formula	space group	case	functional	remark	result	experiment
ZnPt4Mn	P4/mmm, tetragonal	-	rev-vdW-DF2	not the ground state	net magnetization 0.7 Bohr magnetons per atom	-
IrTi4Al5	P4/mmm	-	PET-OMat-S (machine-learned potential)	-	formation energy per atom -0.5 eV/atom	-
MoTa7	I4/mmm, tetragonal	(001) in-plane biaxial strain of +1%	TM	-	atomic volume 18 A^3/atom	-
Ni12Fe3Mn	P4/mmm, tetragonal	-	r2SCAN+rVV10	-	atomic volume 11 A^3/atom	-
4H-Ge	P63/mmc	+4.5% shear strain between [11-20] and [1-100]	DFT (r2SCAN)	-	mean nearest-neighbour distance 2.437 Å; shortest Ge–X distance (X in the first shell) 2.437 Å; maximum first-shell bond length around germanium 2.474 Å	-
CdGa3	Cmmm	-1% uniaxial strain along [010]	DFT (r2SCAN)	doubtful	mean magnitude of the group velocity on the Fermi surface 12.10 10⁵ m/s; E_strain 0.406 meV per atom	-
C5H3Cl2HgI2P	C2/c, monoclinic	-	DFT-LDA	-	hole effective mass (harmonic mean over directions) 0.709 m0	-
Zr2Si	Pnma	-1.2% biaxial strain in the (001) plane	DFT (PBEsol)	-	DOS within ~0.4 eV of EF 0.997 states/eV per atom; E_strain 4.038 meV per atom; average in-plane stress (σxx + σyy)/2 (tensile > 0) -2.462 GPa	-
Sr2Ag2PSb	P-6m2	+4.5% biaxial strain in the (10-10) plane, other dimensions held	hybrid DFT (HSE06)	-	E_strain 32.97 meV per atom; average in-plane stress (σxx + σyy)/2 (tensile > 0) 4.010 GPa	-
In5Au6	C2/m, monoclinic	-	DFT (PBEsol)	-	DOS within ~0.4 eV of EF 0.327 states/eV per atom	-
CaTlF3	Pm-3m, cubic	-	mBJ+SOC	-	calculated direct band gap 5.828 eV	-
Fe2NiPt	P4/mmm	-	DFT (r2SCAN)	-	net magnetization 1.8 Bohr magnetons per atom	-
C2H8IN	C2/m, monoclinic	pressure: 3 GPa	rVV10	-	min. optical phonon freq. at Γ (imag. as negative) 38.85 cm⁻¹	-
Mg5Cd3Se4Te4	R3m, rhombohedral	-	DFT (PBEsol)	-	atomic volume 30 A^3/atom	-
GaHgMn2	P4/mmm, tetragonal	-	WC	-	DOS within ~0.2 eV of EF 0.611 states/eV per atom; mean magnitude of the group velocity on the Fermi surface 3.676 10⁵ m/s; near-EF spin polarization -25.62 %; highest spin moment of any atom 2.810 Bohr magnetons	-
WMoO6	-	sheet, -0.8% biaxial strain in its plane	hybrid DFT (HSE06)	-	calculated Eg 2.6 eV	-
Ru4OsCrTa6	Immm, orthorhombic	-	DFT (r2SCAN)	-	formation energy per atom -0.3 eV/atom	-
FeCoPd4Ni5	Cm	+3% biaxial strain in the (001) plane, other dimensions held	BEEF-vdW	-	net magnetization 0.8 Bohr magnetons per atom	-
ordered Ni2Si0.5Ge0.5	Pmn21, orthorhombic	-	hybrid DFT (HSE06)	-	formation energy per atom -0.5 eV/atom	-
AlPd8	I4/mmm, tetragonal	pressure: 1.5 GPa	DFT (r2SCAN)	-	lattice parameter a 8.257 Å; lattice parameter c 3.865 Å; density ρ 11.07 g/cm3; mean nearest-neighbour distance 2.711 Å; shortest Pd–X distance (X in the first shell) 2.698 Å; maximum first-shell bond length around palladium 2.812 Å	-
Th2NAsO	P1, triclinic	-	HISS	doubtful: it includes the strain energy of another functional's geometry	relative energy E_rel (reference: P3m1 ordering) -0.616 meV per atom	-
SnY2Te4	P-1, triclinic	P-1 configuration	WC	doubtful: it includes the strain energy of another functional's geometry	relative energy E_rel (reference: C2/m ordering) 1.059 meV per atom	-
SrHOCl	C2/m, monoclinic	-	optB88-vdW	-	formation energy per atom -2.5 eV/atom	-
C6H4BBrO2	C2/c, monoclinic	(001) in-plane biaxial strain of -1.5%	TASK	-	electron band mass 2.33 m0	-
Mn3AsCl2Br	Pm, monoclinic	cell parameters taken from Cd3AsCl2Br	hybrid DFT (HSE06)	-	net magnetization 2.1 Bohr magnetons per atom	-
Sn2Co4Cr3	P-3m1, trigonal	-	hybrid DFT (HSE06)	not the ground state	DOS within ~0.2 eV of EF 0.293 states/eV per atom; near-EF spin polarization 51.26 %; highest spin moment of any atom 3.579 Bohr magnetons	-
Zn2Hg2S3Te	R3m, rhombohedral	(11-20) in-plane biaxial strain of -0.5%	DFT (PBEsol)	-	E_strain 0.307 meV per atom; average in-plane stress (σxx + σyy)/2 (tensile > 0) -0.407 GPa	-
Ag6SrAs2	P4/mmm, tetragonal	pressure: 6 GPa	vdW-DF2	-	DOS within ~0.2 eV of EF 0.318 states/eV per atom	-
Mo6SnPb	P4/mmm	-	PET-MAD-S 1.6 (machine-learned potential)	-	formation energy per atom 0.4 eV/atom	-
RhZnTe	F-43m, cubic	cell parameters taken from MnRhTe	hybrid DFT (HSE06)	-	DOS within ~0.2 eV of EF 0.368 states/eV per atom; mean magnitude of the group velocity on the Fermi surface 8.228 10⁵ m/s	-
cuprokalininite (copper thiochromite)	-	starting from the I41/amd structure	SCAN	-	net magnetization 0.7 Bohr magnetons per atom	saturation moment per atom = 0.657 μB (spinel, 4.5 K)
Hf6NO	R-3, rhombohedral	-	SevenNet-0 (machine-learned potential)	-	formation energy per atom -1.1 eV/atom	-